Calculated properties

## amorphous InGaZnO4 of low density (4.75 g/cm³), O atom (bonded to 2 Ga and 1 Zn; 3.10 Å from the defect) at interstitial H (charge +1; as a hydroxyl; nearest metals Zn at 2.4 Å, Zn at 2.4 Å, Ga at 2.7 Å, In at 2.9 Å and Zn at 3.4 Å)
LAK on r²SCAN geometries results
remark: such values missed their lab check; a learned potential made the glass
quadrupole coupling C_Q of ¹⁷O: 4.76 MHz